Calculated properties

1. Ruddlesden–Popper Sr<sub>3</sub>Zr<sub>2</sub>O<sub>7</sub> (space group Cmc2<sub>1</sub>, no. 36): DFT (r2SCAN) clamped-ion permittivity ε<sub>∞</sub> computed with the r2SCAN functional 3.98
2. ordered Hf<sub>0.5</sub>Zr<sub>0.5</sub>O<sub>2</sub> (space group P2<sub>1</sub>/c, no. 14): DFT (r2SCAN) clamped-ion permittivity ε<sub>∞</sub> computed with the r2SCAN functional 4.52
3. CsTeSe<sub>3</sub> (space group P2<sub>1</sub>/c, no. 14): DFT (r2SCAN) clamped-ion permittivity ε<sub>∞</sub> computed with the r2SCAN functional 8.44
4. Ag<sub>2</sub>GeS<sub>3</sub> (space group Cmc2<sub>1</sub>, no. 36): DFT (r2SCAN) clamped-ion permittivity ε<sub>∞</sub> computed with the r2SCAN functional 7.20
5. chalcopyrite MgSnP<sub>2</sub>: DFT (r2SCAN) clamped-ion permittivity ε<sub>∞</sub> computed with the r2SCAN functional 8.12
6. AgCd2GaTe4 (space group I-42m): DFT (r2SCAN) clamped-ion permittivity ε<sub>∞</sub> computed with the r2SCAN functional 8.51
7. YTa3O9 (space group P21/m): DFT (r2SCAN) clamped-ion permittivity ε<sub>∞</sub> computed with the r2SCAN functional 4.83
8. NaNdW2O8 (space group I-4): DFT (r2SCAN) clamped-ion permittivity ε<sub>∞</sub> computed with the r2SCAN functional 3.67
9. CaSi<sub>2</sub>O<sub>5</sub> (space group P-1, no. 2): DFT (r2SCAN) clamped-ion permittivity ε<sub>∞</sub> computed with the r2SCAN functional 3.05
10. Na<sub>2</sub>Te<sub>4</sub>O<sub>9</sub> (space group P-1, no. 2): DFT (r2SCAN) clamped-ion permittivity ε<sub>∞</sub> computed with the r2SCAN functional 3.86
11. Na<sub>2</sub>CaBi<sub>2</sub>Nb<sub>4</sub>O<sub>15</sub> (space group Cmc2<sub>1</sub>, no. 36): DFT (r2SCAN) clamped-ion permittivity ε<sub>∞</sub> computed with the r2SCAN functional 5.15
12. foordite (SnNb<sub>2</sub>O<sub>6</sub>): DFT (r2SCAN) clamped-ion permittivity ε<sub>∞</sub> computed with the r2SCAN functional 6.31
13. zinc-blende CuBr: DFT (r2SCAN) clamped-ion permittivity ε<sub>∞</sub> computed with the r2SCAN functional 5.11 [measured: electronic permittivity 4.5 (zincblende)]
14. ordered Cs<sub>0.5</sub>Na<sub>0.5</sub>AgTe (space group P-3m1, no. 164): DFT (r2SCAN) clamped-ion permittivity ε<sub>∞</sub> computed with the r2SCAN functional 6.85
15. 2H-SiC (space group P63mc): DFT (r2SCAN) clamped-ion permittivity ε<sub>∞</sub> computed with the r2SCAN functional 6.59 [measured: electronic permittivity 6.84 (2H, along c)]
16. scheelite CaWO<sub>4</sub>: DFT (r2SCAN) clamped-ion permittivity ε<sub>∞</sub> computed with the r2SCAN functional 3.65 [measured: electronic permittivity 3.65 (scheelite, in the basal plane)]
17. CuZnBeInSe<sub>4</sub> (space group I-4, no. 82): DFT (r2SCAN) clamped-ion permittivity ε<sub>∞</sub> computed with the r2SCAN functional 7.49
18. ZrS3 (space group P21/m): DFT (r2SCAN) clamped-ion permittivity ε<sub>∞</sub> computed with the r2SCAN functional 6.98
19. In<sub>2</sub>MoO<sub>6</sub> (space group P4<sub>2</sub>/mnm, no. 136): DFT (r2SCAN) clamped-ion permittivity ε<sub>∞</sub> computed with the r2SCAN functional 5.75
20. Cu<sub>2</sub>HgSiSe<sub>3</sub>S (space group Cm, no. 8): DFT (r2SCAN) clamped-ion permittivity ε<sub>∞</sub> computed with the r2SCAN functional 10.32
21. MgZn<sub>2</sub>Se<sub>3</sub> (space group Cc, no. 9): DFT (r2SCAN) clamped-ion permittivity ε<sub>∞</sub> computed with the r2SCAN functional 5.57
22. Ba<sub>3</sub>Mo<sub>2</sub>O<sub>9</sub> (space group R-3c, no. 167): DFT (r2SCAN) clamped-ion permittivity ε<sub>∞</sub> computed with the r2SCAN functional 4.13
23. Ag<sub>2</sub>CdSnSeS<sub>3</sub> (space group Cm, no. 8): DFT (r2SCAN) clamped-ion permittivity ε<sub>∞</sub> computed with the r2SCAN functional 7.41
24. ordered In<sub>1.5</sub>Ga<sub>0.5</sub>O<sub>3</sub> (space group R-3, no. 148): DFT (r2SCAN) clamped-ion permittivity ε<sub>∞</sub> computed with the r2SCAN functional 4.24